{"compound": "PuPt2Si2", "space_group": "P4/nmm", "system": "(100) surface, 8.4 Å film", "method": "MACE-MPA-0 (machine-learned potential)", "remark": "not the ground state", "surface energy [J m-2]": 1.23}
{"compound": "Y3Cu2", "space_group": "Cmmm", "system": "(100) surface, 8.9 Å film", "method": "DFT-HSE06", "remark": "doubtful: it includes the strain energy of another functional's geometry", "surface energy [J m-2]": 1.14}
{"compound": "LaAg₄Zn", "space_group": "F4̄3m", "system": "point defect Zr_La, 1 out of 4", "method": "DFT-PBEsol", "unit-cell parameter a [Å]": 7.732, "average of the 16 shortest interatomic distances from the doping site [Å]": 3.140, "change in average atomic volume [%]": -2.271}
{"compound": "Mn₂VPO₇", "space_group": "Cm", "system": "point defect Al_Mn, 1 out of 8", "method": "DFT-HSE06", "remark": "doubtful: the cell isn't fully relaxed", "calculated largest gap near EF [eV]": 2.418, "calculated HOMO-LUMO gap [eV]": 2.418, "total magnetization of the cell [μ_B]": 36, "maximum atom-resolved spin moment [μ_B]": 4.396}
{"compound": "Ba₅Al₅Sn", "space_group": "P6̄m2", "method": "DFT-PBEsol", "remark": "doubtful", "density of states within about 0.4 eV of the Fermi energy [states/eV per atom]": 0.474}
{"compound": "SrScAgSSe₂", "space_group": "Cmcm", "system": "(1 1 0) facet, film 3.8 angstroms in thickness", "method": "DFT-PBEsol", "VBM depth below vacuum [eV]": 4.81}
{"compound": "MnFe₂Ni₂", "space_group": "R3̄m", "system": "(0001) facet, film 8.0 angstroms in thickness", "method": "HISS", "remark": "doubtful: the cells may be in different spin or electronic states, so their differences needn't come from the stated change", "electron work function [eV]": 4.72}
{"compound": "CaTi2Ga4", "space_group": "I4/mmm", "system": "(100) surface, 6.8 Å film", "method": "DFT (LDA)", "calculated VBM–CBM gap [eV]": 0.00}
{"compound": "In₃Ga₄P₄As₃", "space_group": "R3m", "method": "DFT-HSE06", "calculated largest gap near EF [eV]": 0.911, "calculated HOMO-LUMO gap [eV]": 0.911}
{"compound": "Mg₃Y₃PdAuCu", "space_group": "P3", "system": "point defect Y_Mg[0], pure-element reservoirs, 27-atom supercell", "method": "r2SCAN+SOC", "remark": "doubtful: it includes the strain energy of another functional's geometry", "defect formation enthalpy ΔHf [eV]": 0.54}
{"compound": "AgGaP₂Se₆", "space_group": "P3̄1c", "system": "point defect Ge_Ga, 1 out of 4", "method": "DFT (LDA)", "remark": "doubtful: it includes the strain energy of another functional's geometry", "ΔE_sub [eV]": 0.88}
{"compound": "Pd3AuBi6Sb2", "space_group": "R-3", "system": "Hg substituting for Au, 1 in 4", "method": "MS-B86bl", "remark": "doubtful: it includes the strain energy of another functional's geometry", "ΔE_sub [eV]": 0.66}